Relaxed structures from a DFT study of Lu on Hf's site next to Nb on Hf's site in HfO2 (P21/c)

They can include metastable forms and reference structures, such as a clean host or a free molecule. Learned potentials proposed many of the starting structures, and made any amorphous part.

A periodic cell (Hf46LuNbO96), relaxed in r2SCAN:
144
Lattice="-4.2421 10.3633 -5.2226 4.2421 10.3633 5.2226 11.0983 -5.1817 -5.2226" pbc="T T T"
Hf 7.743 7.565 -8.934
O 6.19 6.48 -7.982
O 6.618 3.866 -7.778
O 6.689 9.112 -7.72
O 8.481 1.736 -7.015
O 3.372 6.91 -7.019
O 8.601 7.013 -7.006
Hf 5.084 2.806 -6.746
Hf -0.014 7.994 -6.744
Hf 5.106 7.977 -6.736
Hf 7.315 0.218 -6.308
Hf 2.196 5.398 -6.312
Lu 7.301 5.367 -6.302
Hf 2.2 10.575 -6.308
Hf 7.289 10.594 -6.322
O 9.082 9.476 -6.083
O 9.046 -0.86 -6.034
O 3.911 4.321 -6.039
O 9.129 4.313 -6.015
O -1.187 9.511 -6.034
O 3.93 9.5 -6.034
O 10.832 6.589 -5.39
O 10.859 -3.845 -5.347
O 5.737 1.314 -5.339
O 10.858 1.34 -5.329
O 0.615 6.517 -5.338
O 5.673 6.56 -5.277
O 0.627 11.698 -5.33
O 5.74 11.697 -5.342
O 10.848 11.701 -5.328
O 6.179 3.801 -5.084
O 1.119 9.026 -5.112
O 6.258 9.045 -5.116
O 8.048 0.862 -4.405
O 2.913 6.03 -4.401
O -2.186 11.224 -4.391
O 2.932 11.219 -4.402
O 8.061 11.219 -4.435
O 8.071 6.064 -4.33
Hf 9.769 -0.217 -4.131
Hf 4.66 4.973 -4.131
Hf 9.752 4.954 -4.133
Hf -0.459 10.148 -4.132
Hf 4.662 10.137 -4.134
Hf 9.781 10.154 -4.112
Hf 9.776 15.325 -4.131
Hf 6.86 2.367 -3.696
Hf 11.992 2.382 -3.699
Hf 6.87 7.546 -3.694
Hf 1.762 7.553 -3.702
Hf 11.991 7.561 -3.695
Hf 1.761 12.727 -3.698
Hf 6.874 12.733 -3.705
Hf 11.98 12.748 -3.692
O 8.601 -1.722 -3.421
O 8.593 3.446 -3.421
O 3.479 3.456 -3.413
O -1.626 8.629 -3.43
O 3.489 8.626 -3.428
O 8.601 8.651 -3.426
O -1.588 13.805 -3.401
O 3.472 13.822 -3.424
O 8.563 13.829 -3.428
O 5.296 1.254 -2.72
O 10.415 1.255 -2.716
O 0.197 6.431 -2.728
O 5.297 6.432 -2.694
O 10.434 6.44 -2.733
O 0.165 11.644 -2.717
O 5.295 11.619 -2.729
O 10.41 11.597 -2.718
O 5.303 16.804 -2.726
O 5.8 -1.254 -2.501
O 0.682 3.925 -2.496
O 5.793 3.925 -2.48
O 10.907 3.919 -2.493
O 0.686 9.12 -2.508
O 5.791 9.111 -2.498
O 10.922 9.105 -2.501
O 0.634 14.262 -2.452
O 5.787 14.287 -2.501
O 2.495 1.732 -1.791
O 7.608 1.728 -1.787
O 12.738 1.715 -1.8
O 2.494 6.918 -1.787
O 7.599 6.933 -1.768
O 12.733 6.908 -1.799
O 2.496 12.092 -1.802
O 7.609 12.079 -1.811
O 2.496 17.285 -1.785
Hf -0.887 2.806 -1.525
Hf 4.221 2.81 -1.518
Hf 9.327 2.814 -1.52
Hf -0.879 7.992 -1.519
Hf 4.222 7.992 -1.521
Hf 9.335 7.989 -1.525
Nb -0.917 13.201 -1.517
Hf 4.222 13.169 -1.527
Hf 1.325 0.215 -1.092
Hf 1.326 5.401 -1.088
Hf 6.436 5.405 -1.08
Hf 11.553 5.399 -1.089
Hf 1.318 10.583 -1.094
Hf 6.437 10.578 -1.089
Hf 1.333 15.773 -1.073
O 3.047 4.317 -0.799
O 8.161 4.328 -0.813
O 13.277 4.315 -0.812
O 3.054 9.518 -0.825
O 8.164 9.502 -0.813
O 3.043 14.681 -0.816
O 4.859 6.522 -0.098
O 9.979 6.513 -0.117
O 4.865 11.698 -0.116
O 0.256 3.845 0.117
O 10.466 3.844 0.111
O 5.357 3.853 0.137
O 0.301 9.042 0.126
O 5.356 9.029 0.113
O 10.476 9.021 0.109
O 0.222 14.207 0.1
O 5.354 14.207 0.11
O 0.254 19.395 0.097
O 2.061 6.034 0.823
O 7.17 6.041 0.828
O 12.293 6.047 0.81
O 2.041 11.224 0.809
O 7.177 11.227 0.813
O 2.053 16.391 0.822
Hf 3.793 4.983 1.089
Hf 8.9 4.967 1.09
Hf 8.904 10.146 1.084
Hf 3.783 10.151 1.081
Hf 3.791 15.329 1.088
Hf 6.007 7.563 1.528
Hf 11.124 7.555 1.524
Hf 6.007 12.739 1.524
O 2.626 8.629 1.796
O 7.729 8.635 1.799
O 2.615 13.815 1.795
O 4.443 6.428 2.508
O 4.429 11.619 2.491
O 4.927 9.11 2.719
Hf 3.356 7.993 3.701

A periodic cell (Hf46LuNbO96, charge -1, net moment 1 μB), relaxed in r2SCAN:
144
Lattice="-4.2421 10.3633 -5.2226 4.2421 10.3633 5.2226 11.0983 -5.1817 -5.2226" pbc="T T T"
Hf 7.752 7.556 -8.911
O 6.131 6.475 -7.992
O 6.622 3.871 -7.778
O 6.664 9.123 -7.726
O 8.477 1.751 -7.002
O 3.361 6.918 -7.013
O 8.498 6.992 -7.045
Hf 5.089 2.807 -6.75
Hf -0.019 7.989 -6.745
Hf 5.11 7.974 -6.741
Hf 7.31 0.216 -6.314
Hf 2.195 5.399 -6.308
Lu 7.309 5.379 -6.304
Hf 2.203 10.577 -6.307
Hf 7.311 10.584 -6.311
O 9.035 -0.862 -6.038
O 3.915 4.327 -6.043
O 9.175 4.341 -5.984
O -1.189 9.503 -6.036
O 3.926 9.501 -6.037
O 9.053 9.536 -6.047
O 10.854 -3.849 -5.352
O 5.734 1.31 -5.341
O 10.852 1.33 -5.331
O 0.617 6.519 -5.334
O 10.857 6.522 -5.336
O 5.681 6.554 -5.278
O 0.627 11.698 -5.336
O 5.733 11.7 -5.335
O 10.853 11.711 -5.328
O 6.178 3.792 -5.086
O 1.119 9.026 -5.113
O 6.25 9.039 -5.114
O 8.048 0.866 -4.408
O 2.915 6.024 -4.397
O -2.18 11.22 -4.409
O 2.933 11.216 -4.403
O 8.048 11.235 -4.409
O 8.095 6.062 -4.314
Nb 9.767 4.937 -4.154
Hf 9.771 -0.219 -4.13
Hf 4.665 4.97 -4.134
Hf -0.455 10.145 -4.132
Hf 4.666 10.138 -4.138
Hf 9.771 10.145 -4.133
Hf 9.769 15.332 -4.133
Hf 6.866 2.369 -3.699
Hf 11.989 2.38 -3.701
Hf 6.881 7.537 -3.697
Hf 11.969 7.534 -3.704
Hf 1.764 7.552 -3.7
Hf 1.761 12.735 -3.697
Hf 6.868 12.738 -3.701
Hf 11.977 12.75 -3.692
O -1.609 13.827 -3.455
O 8.586 -1.716 -3.423
O 3.484 3.449 -3.424
O 8.601 3.46 -3.416
O -1.632 8.642 -3.411
O 3.492 8.621 -3.433
O 8.592 8.658 -3.414
O 3.491 13.807 -3.433
O 8.562 13.833 -3.426
O 5.301 1.257 -2.724
O 10.412 1.263 -2.724
O 0.194 6.428 -2.724
O 5.295 6.428 -2.697
O 10.392 6.436 -2.716
O 0.192 11.617 -2.726
O 5.295 11.618 -2.725
O 10.414 11.601 -2.72
O 5.297 16.802 -2.722
O 5.792 -1.252 -2.498
O 0.68 3.921 -2.498
O 5.796 3.926 -2.489
O 10.894 3.932 -2.515
O 0.692 9.105 -2.511
O 5.792 9.112 -2.5
O 10.915 9.098 -2.496
O 0.696 14.299 -2.503
O 5.788 14.293 -2.5
O 2.499 1.734 -1.793
O 7.609 1.735 -1.789
O 12.719 1.747 -1.792
O 2.492 6.921 -1.789
O 7.588 6.94 -1.761
O 12.723 6.902 -1.804
O 2.497 12.098 -1.796
O 7.603 12.091 -1.798
O 2.494 17.28 -1.788
Hf -0.894 2.805 -1.527
Hf 4.225 2.811 -1.523
Hf 9.334 2.81 -1.522
Hf -0.862 7.979 -1.517
Hf 4.226 7.99 -1.524
Hf 9.333 7.988 -1.525
Hf -0.898 13.175 -1.533
Hf 4.22 13.168 -1.525
Hf 1.324 0.219 -1.09
Hf 1.329 5.393 -1.084
Hf 6.436 5.402 -1.083
Hf 11.541 5.402 -1.096
Hf 1.318 10.577 -1.08
Hf 6.438 10.577 -1.09
Hf 1.32 15.763 -1.079
O 3.06 4.334 -0.825
O 8.162 4.328 -0.814
O 13.27 4.324 -0.819
O 3.068 9.516 -0.826
O 8.164 9.509 -0.81
O 3.051 14.689 -0.818
O 4.865 6.524 -0.101
O 9.97 6.515 -0.11
O 4.872 11.7 -0.116
O 0.245 3.85 0.11
O 5.361 3.846 0.113
O 10.469 3.846 0.104
O 0.329 9.016 0.102
O 5.367 9.027 0.113
O 10.474 9.022 0.111
O 0.248 14.213 0.12
O 5.356 14.207 0.112
O 0.25 19.399 0.097
O 2.064 6.045 0.816
O 7.167 6.032 0.832
O 12.277 6.046 0.807
O 2.078 11.231 0.808
O 7.174 11.221 0.819
O 2.061 16.403 0.826
Hf 3.796 4.972 1.09
Hf 8.899 4.967 1.089
Hf 3.791 10.148 1.081
Hf 8.902 10.145 1.085
Hf 3.779 15.321 1.089
Hf 6.002 7.557 1.529
Hf 11.119 7.557 1.526
Hf 6.007 12.739 1.523
O 2.626 8.634 1.796
O 7.73 8.628 1.796
O 2.609 13.807 1.793
O 4.427 6.442 2.508
O 4.434 11.619 2.493
O 4.931 9.111 2.72
Hf 3.352 7.997 3.701

A periodic cell (Hf46LuNbO96, charge +1, net moment 1 μB), relaxed in HSEsol:
144
Lattice="-4.2175 10.3054 -5.1754 4.2175 10.3054 5.1754 11.0328 -5.1527 -5.1754" pbc="T T T"
Hf 7.695 7.526 -8.845
O 6.155 6.442 -7.898
O 6.577 3.843 -7.721
O 6.646 9.061 -7.65
O 8.425 1.731 -6.951
O 3.353 6.883 -6.945
O 8.546 6.982 -6.901
Hf 5.053 2.787 -6.691
Hf -0.013 7.949 -6.687
Hf 5.074 7.933 -6.676
Hf 7.266 0.213 -6.252
Lu 7.27 5.312 -6.284
Hf 2.182 5.367 -6.253
Hf 2.18 10.519 -6.26
Hf 7.243 10.529 -6.259
O 8.992 -0.845 -5.984
O 3.908 4.316 -5.995
O 9.039 9.434 -6.046
O -1.174 9.468 -5.982
O 3.906 9.465 -5.991
O 9.097 4.287 -5.934
O 10.796 -3.826 -5.286
O 5.706 1.317 -5.284
O 10.8 1.324 -5.274
O 0.617 6.483 -5.283
O 10.757 6.533 -5.324
O 0.62 11.636 -5.275
O 5.707 11.643 -5.283
O 10.779 11.615 -5.268
O 5.706 6.523 -5.198
O 1.114 8.979 -5.076
O 6.193 9.01 -5.07
O 6.159 3.798 -5.044
O 8.005 0.874 -4.367
O 2.897 5.994 -4.356
O 7.99 11.105 -4.362
O 2.898 11.158 -4.364
O 8.094 6.067 -4.251
O -2.186 11.148 -4.333
Hf 9.71 -0.21 -4.097
Hf 4.625 4.941 -4.094
Hf 9.839 4.874 -4.09
Hf -0.457 10.096 -4.097
Hf 4.608 10.106 -4.103
Hf 9.727 10.094 -4.093
Hf 9.722 15.239 -4.101
Hf 11.947 2.335 -3.657
Hf 6.816 2.364 -3.664
Hf 1.749 7.517 -3.67
Hf 11.926 7.521 -3.656
Hf 1.744 12.668 -3.661
Hf 6.83 12.665 -3.666
Hf 11.911 12.668 -3.66
Hf 6.733 7.582 -3.621
O 8.566 8.482 -3.481
O 8.558 -1.719 -3.39
O 3.465 3.422 -3.394
O 8.522 3.516 -3.387
O -1.614 8.574 -3.399
O 3.479 8.569 -3.399
O -1.568 13.701 -3.358
O 3.457 13.736 -3.395
O 8.526 13.727 -3.415
O 5.272 1.248 -2.696
O 10.352 1.252 -2.684
O 0.2 6.394 -2.699
O 5.246 6.395 -2.654
O 10.385 6.377 -2.694
O 5.263 11.55 -2.691
O 10.349 11.525 -2.69
O 0.158 11.591 -2.675
O 5.28 16.71 -2.691
O 5.764 -1.244 -2.491
O 0.674 3.901 -2.482
O 5.753 3.908 -2.466
O 10.867 3.875 -2.482
O 10.824 9.047 -2.498
O 0.679 9.075 -2.495
O 5.751 9.061 -2.481
O 5.756 14.206 -2.489
O 0.628 14.181 -2.437
O 2.473 1.728 -1.771
O 7.567 1.736 -1.78
O 12.66 1.709 -1.763
O 2.46 6.894 -1.754
O 7.531 6.899 -1.76
O 12.645 6.889 -1.768
O 2.476 12.036 -1.778
O 7.551 12.034 -1.781
O 2.476 17.201 -1.762
Hf -0.881 2.787 -1.508
Hf 4.193 2.789 -1.508
Hf 9.274 2.806 -1.502
Hf -0.872 7.932 -1.516
Hf 4.175 7.942 -1.491
Hf 9.28 7.915 -1.516
Nb -0.905 13.125 -1.504
Hf 4.202 13.096 -1.512
Hf 1.316 0.21 -1.076
Hf 1.316 5.357 -1.079
Hf 6.389 5.368 -1.057
Hf 11.495 5.364 -1.065
Hf 1.319 10.529 -1.094
Hf 6.396 10.525 -1.069
Hf 1.331 15.681 -1.067
O 8.13 9.457 -0.852
O 3.035 4.297 -0.794
O 8.113 4.311 -0.801
O 13.214 4.303 -0.818
O 3.044 9.485 -0.824
O 3.035 14.608 -0.815
O 4.826 6.484 -0.081
O 9.921 6.479 -0.109
O 4.835 11.636 -0.099
O 0.249 3.818 0.113
O 5.323 3.83 0.129
O 10.403 3.826 0.099
O 0.332 8.963 0.116
O 5.32 8.979 0.104
O 10.413 8.97 0.094
O 0.213 14.103 0.075
O 5.327 14.129 0.101
O 0.251 19.273 0.087
O 2.042 5.96 0.831
O 7.121 5.999 0.828
O 12.214 5.999 0.814
O 2.008 11.136 0.817
O 7.131 11.149 0.806
O 2.034 16.283 0.818
Hf 3.777 4.948 1.084
Hf 8.847 4.942 1.083
Hf 3.761 10.096 1.077
Hf 8.855 10.089 1.063
Hf 3.773 15.244 1.075
Hf 5.969 7.525 1.517
Hf 11.058 7.519 1.514
Hf 5.966 12.666 1.513
O 2.63 8.552 1.771
O 7.694 8.576 1.767
O 2.604 13.726 1.773
O 4.42 6.388 2.498
O 4.4 11.552 2.481
O 4.899 9.061 2.689
Hf 3.347 7.94 3.668

A periodic cell (Hf46LuNbO96), relaxed in HSEsol:
144
Lattice="-4.2175 10.3054 -5.1754 4.2175 10.3054 5.1754 11.0328 -5.1527 -5.1754" pbc="T T T"
Hf 7.698 7.526 -8.85
O 6.156 6.447 -7.903
O 6.576 3.845 -7.716
O 6.648 9.062 -7.659
O 8.424 1.739 -6.943
O 3.344 6.883 -6.949
O 8.552 6.988 -6.933
Hf 5.055 2.788 -6.688
Hf -0.014 7.947 -6.685
Hf 5.076 7.931 -6.678
Hf 2.181 5.366 -6.253
Hf 7.248 10.53 -6.263
Hf 7.271 0.215 -6.25
Lu 7.261 5.336 -6.244
Hf 2.185 10.515 -6.249
O 9 -0.843 -5.988
O 3.894 4.307 -5.991
O 9.089 4.304 -5.97
O 9.037 9.428 -6.038
O -1.173 9.47 -5.986
O 3.912 9.459 -5.987
O 10.798 -3.823 -5.291
O 5.705 1.307 -5.282
O 10.796 1.332 -5.273
O 0.613 6.482 -5.282
O 10.767 6.556 -5.336
O 0.623 11.634 -5.272
O 5.709 11.631 -5.285
O 10.786 11.635 -5.274
O 5.642 6.524 -5.223
O 1.11 8.975 -5.073
O 6.218 8.992 -5.077
O 6.138 3.777 -5.046
O 7.994 0.845 -4.357
O 2.889 5.985 -4.354
O 2.906 11.145 -4.353
O 8.008 11.145 -4.389
O 8.017 6.018 -4.279
O -2.182 11.15 -4.343
Hf 9.713 -0.214 -4.096
Hf 4.633 4.946 -4.096
Hf 9.699 4.929 -4.097
Hf -0.456 10.094 -4.096
Hf 4.635 10.083 -4.099
Hf 9.725 10.097 -4.08
Hf 9.72 15.243 -4.096
Hf 6.819 2.357 -3.661
Hf 11.92 2.369 -3.663
Hf 1.75 7.513 -3.667
Hf 6.828 7.506 -3.658
Hf 11.918 7.52 -3.661
Hf 1.748 12.659 -3.661
Hf 6.832 12.664 -3.67
Hf 11.908 12.678 -3.657
O 8.557 -1.723 -3.398
O 3.465 3.426 -3.388
O 8.552 3.415 -3.399
O -1.608 8.568 -3.407
O 3.475 8.567 -3.404
O 8.556 8.592 -3.402
O -1.568 13.713 -3.371
O 3.458 13.733 -3.401
O 8.52 13.741 -3.405
O 5.267 1.246 -2.687
O 10.356 1.247 -2.684
O 0.198 6.395 -2.696
O 5.267 6.396 -2.662
O 10.374 6.404 -2.7
O 10.351 11.531 -2.687
O 0.159 11.586 -2.68
O 5.265 11.553 -2.697
O 5.273 16.709 -2.693
O 5.764 -1.246 -2.486
O 0.675 3.904 -2.482
O 5.757 3.904 -2.466
O 10.842 3.898 -2.479
O 0.68 9.072 -2.494
O 5.754 9.062 -2.483
O 10.856 9.056 -2.49
O 5.751 14.208 -2.487
O 0.626 14.183 -2.437
O 2.473 1.734 -1.767
O 7.555 1.731 -1.763
O 12.657 1.716 -1.776
O 2.471 6.891 -1.763
O 12.65 6.881 -1.776
O 2.473 12.036 -1.777
O 7.557 12.022 -1.788
O 2.474 17.2 -1.761
O 7.546 6.908 -1.742
Hf -0.881 2.788 -1.514
Hf 4.198 2.792 -1.506
Hf 9.274 2.795 -1.509
Hf -0.872 7.945 -1.507
Hf 4.198 7.946 -1.509
Hf 9.281 7.942 -1.514
Nb -0.908 13.125 -1.507
Hf 4.198 13.093 -1.515
Hf 1.316 0.212 -1.08
Hf 1.317 5.368 -1.077
Hf 6.398 5.373 -1.068
Hf 11.484 5.367 -1.077
Hf 1.306 10.523 -1.081
Hf 6.398 10.517 -1.077
Hf 1.323 15.682 -1.063
O 3.034 4.303 -0.797
O 8.121 4.315 -0.814
O 13.207 4.302 -0.813
O 3.041 9.477 -0.825
O 8.123 9.461 -0.813
O 3.033 14.61 -0.817
O 4.832 6.486 -0.089
O 9.922 6.477 -0.108
O 4.838 11.634 -0.106
O 0.253 3.822 0.109
O 5.323 3.83 0.128
O 10.403 3.822 0.102
O 0.299 8.988 0.117
O 5.322 8.978 0.105
O 10.413 8.969 0.098
O 0.214 14.121 0.083
O 5.321 14.126 0.101
O 0.251 19.285 0.089
O 2.041 5.987 0.824
O 7.12 5.994 0.829
O 12.214 6.002 0.81
O 2.02 11.148 0.811
O 7.128 11.153 0.813
O 2.031 16.285 0.823
Hf 8.849 4.941 1.078
Hf 3.772 4.957 1.078
Hf 3.761 10.096 1.069
Hf 8.853 10.091 1.072
Hf 3.77 15.245 1.076
Hf 5.97 7.522 1.515
Hf 11.057 7.515 1.512
Hf 5.97 12.669 1.512
O 2.618 8.568 1.772
O 7.691 8.575 1.775
O 2.607 13.725 1.77
O 4.419 6.392 2.493
O 4.405 11.553 2.477
O 4.896 9.061 2.687
Hf 3.338 7.946 3.665

A periodic cell (Hf46LuNbO96, charge -1, net moment 1 μB), relaxed in HSEsol:
144
Lattice="-4.2175 10.3054 -5.1754 4.2175 10.3054 5.1754 11.0328 -5.1527 -5.1754" pbc="T T T"
Hf 7.704 7.517 -8.831
O 6.095 6.439 -7.915
O 6.58 3.85 -7.715
O 6.623 9.074 -7.665
O 8.437 6.968 -6.972
O 8.42 1.753 -6.931
O 3.334 6.891 -6.942
Hf 5.059 2.79 -6.691
Hf -0.018 7.943 -6.686
Hf 5.081 7.928 -6.683
Hf 7.265 0.213 -6.255
Hf 7.267 10.523 -6.252
Lu 7.269 5.346 -6.245
Hf 2.18 5.367 -6.25
Hf 2.189 10.516 -6.248
O 8.989 -0.846 -5.991
O 3.898 4.313 -5.995
O -1.175 9.461 -5.988
O 3.91 9.458 -5.99
O 9.008 9.495 -6.002
O 9.133 4.33 -5.934
O 10.792 -3.826 -5.296
O 5.702 1.304 -5.284
O 10.79 1.325 -5.275
O 0.615 6.483 -5.278
O 10.792 6.483 -5.278
O 0.625 11.633 -5.279
O 5.701 11.635 -5.28
O 10.791 11.646 -5.273
O 5.652 6.517 -5.223
O 1.111 8.975 -5.074
O 6.211 8.987 -5.076
O 6.137 3.769 -5.047
O 7.994 0.851 -4.361
O 2.891 5.98 -4.35
O -2.175 11.145 -4.36
O 2.909 11.142 -4.356
O 7.993 11.16 -4.361
O 8.047 6.016 -4.262
Hf 9.715 -0.215 -4.095
Hf 4.638 4.944 -4.099
Nb 9.713 4.911 -4.117
Hf -0.452 10.091 -4.096
Hf 4.639 10.083 -4.103
Hf 9.715 10.09 -4.098
Hf 9.712 15.248 -4.098
Hf 6.826 2.36 -3.665
Hf 11.918 2.369 -3.665
Hf 1.752 7.511 -3.665
Hf 6.841 7.495 -3.662
Hf 11.896 7.493 -3.668
Hf 1.749 12.666 -3.662
Hf 6.825 12.668 -3.666
Hf 11.906 12.68 -3.657
O 8.542 -1.717 -3.399
O 3.47 3.419 -3.399
O 8.559 3.433 -3.396
O -1.616 8.583 -3.387
O 3.477 8.563 -3.409
O 8.548 8.599 -3.391
O -1.591 13.736 -3.432
O 3.477 13.718 -3.409
O 8.517 13.745 -3.403
O 5.272 1.249 -2.691
O 10.353 1.255 -2.691
O 0.195 6.391 -2.691
O 5.266 6.392 -2.667
O 10.333 6.396 -2.686
O 10.355 11.536 -2.688
O 0.192 11.551 -2.693
O 5.265 11.551 -2.693
O 5.268 16.707 -2.69
O 5.756 -1.244 -2.483
O 0.674 3.9 -2.483
O 5.76 3.905 -2.474
O 10.825 3.913 -2.503
O 10.849 9.048 -2.482
O 0.685 9.054 -2.494
O 5.756 9.061 -2.485
O 0.689 14.219 -2.487
O 5.752 14.213 -2.485
O 2.477 1.735 -1.769
O 7.558 1.737 -1.766
O 12.636 1.75 -1.767
O 2.47 6.893 -1.766
O 12.64 6.876 -1.779
O 2.474 12.041 -1.772
O 7.551 12.034 -1.775
O 2.472 17.195 -1.764
O 7.536 6.914 -1.736
Hf -0.888 2.788 -1.516
Hf 4.201 2.794 -1.511
Hf 9.28 2.794 -1.512
Hf -0.858 7.935 -1.503
Hf 4.203 7.943 -1.512
Hf 9.279 7.941 -1.514
Hf -0.891 13.098 -1.52
Hf 4.196 13.092 -1.513
Hf 1.315 0.216 -1.078
Hf 1.32 5.362 -1.073
Hf 6.397 5.37 -1.072
Hf 11.471 5.369 -1.085
Hf 1.308 10.516 -1.067
Hf 6.399 10.516 -1.079
Hf 1.311 15.673 -1.068
O 3.05 4.322 -0.825
O 8.12 4.314 -0.813
O 13.199 4.312 -0.82
O 3.055 9.473 -0.825
O 8.124 9.466 -0.811
O 3.04 14.618 -0.819
O 4.839 6.488 -0.093
O 9.913 6.48 -0.101
O 4.845 11.635 -0.107
O 0.242 3.828 0.1
O 5.327 3.824 0.105
O 10.405 3.824 0.094
O 0.321 8.968 0.099
O 5.333 8.975 0.103
O 10.411 8.971 0.102
O 0.244 14.131 0.11
O 5.322 14.126 0.103
O 0.247 19.289 0.089
O 2.044 5.999 0.817
O 7.117 5.986 0.832
O 12.198 6.001 0.807
O 7.125 11.146 0.82
O 2.06 11.158 0.809
O 2.042 16.299 0.826
Hf 3.774 4.946 1.078
Hf 8.848 4.94 1.077
Hf 3.77 10.093 1.07
Hf 8.852 10.091 1.073
Hf 3.759 15.237 1.078
Hf 5.966 7.516 1.517
Hf 11.053 7.516 1.514
Hf 5.97 12.669 1.511
O 2.618 8.573 1.771
O 7.692 8.568 1.772
O 2.6 13.719 1.769
O 4.404 6.404 2.493
O 4.41 11.553 2.478
O 4.9 9.06 2.687
Hf 3.333 7.95 3.665
